Calculated properties

compound & case & method & remark & result \\
\hline
bare GaAs(110) following oxygen adsorption, 2.2 × 10¹⁴ cm⁻² O added & reaction 1/2 O2(g) → O(surface), 1.35 nm² cell & r2SCAN+rVV10 & this method missed its lab check on metals; a rebuilt layer, which a real surface needn't reach & mean energy of reaction for building up this coverage from zero -2.56 eV; coverage-averaged reaction energy, 0.7 nm⁻² → this coverage -2.97 eV \\
gaseous InCl2(hfac) & name: dichloro(hexafluoroacetylacetonato)indium & G0W0@ωB97X-D3(BJ)//ωB97X-D3(BJ) & not checked against measurements & binding energy of occupied level 8, counted from the highest, with levels of like energy grouped 14.4 eV; binding energy of occupied level 9, counted from the highest, with levels of like energy grouped 15.0 eV; binding energy of occupied level 10, counted from the highest, with levels of like energy grouped 15.7 eV; binding energy of occupied level 11, counted from the highest, with levels of like energy grouped 16.0 eV; binding energy of occupied level 12, counted from the highest, with levels of like energy grouped 16.6 eV; binding energy of occupied level 13, counted from the highest, with levels of like energy grouped 16.7 eV \\
amorphous Ga-Zn-O with Ga:Zn = 1:2 & Zn atom (with a share of the trapped electrons; neighbours O at 2.05, 2.07 and 2.12 Å; nearest metal Zn at 2.38 Å; 1.41 Å from the defect) at an O vacancy with one H 4.0 Å away (charge -1; as H on metal; the missing O was bonded to 1 Ga and 2 Zn; the metals nearest to the vacant site are Zn at 1.4 Å, Zn at 1.7 Å, Ga at 2.1 Å, Ga at 3.1 Å and Zn at 3.2 Å) & LAK on r2SCAN geometries & such values missed their lab check; a learned potential made the glass; metals trap two of the electrons, and in HSE06 such forms are almost never as stable as charge +1 & ⁶⁷Zn quadrupolar coupling constant C_Q 14.9 MHz; EFG tensor asymmetry 0.36 \\
a-In–Ga–Zn–O with cation ratio In:Ga:Zn = 4:1:1 & In atom (bonded to 4 O; 1.74 Å from the defect) at an O vacancy with one H 3.7 Å away (charge -1; as H on metal; the missing O was bonded to 4 In; the metals nearest to the vacant site are Ga at 1.7 Å, In at 1.7 Å, In at 1.8 Å, In at 3.2 Å and Zn at 3.6 Å) & LAK on r2SCAN geometries & such values missed their lab check, which had only other elements; a learned potential made the glass; it may ionize in a larger cell; metals trap two of the electrons, and in HSE06 such forms are almost never as stable as charge +1 & ¹¹⁵In NMR quadrupolar coupling parameter C_Q -136 MHz \\